Calculated properties

Q: What does r²SCAN give for V_Ga + H near the interface of Al0.25Ga0.75N strained to the in-plane lattice of GaN(0001) (4.2 Å into the Al0.25Ga0.75N from interface 1, the Ga face, (0001), of GaN against Al0.25Ga0.75N) (remark: one site in one model; the defect moves or rebonds away from this site; a broken-symmetry spin state; not checked against measurements)?
A: The binding energy (positive if bound) relative to interstitial H 5.0 Å into the Al0.25Ga0.75N (Fermi level at the VBM of GaN) is 2.20 eV.